Simulation summary

Formula & Space group & Method & Mean atomic volume [Å3/atom] \\
\hline
TlCs$_{3}$As$_{4}$F$_{16}$ & P1 & r²SCAN & 20.2 \\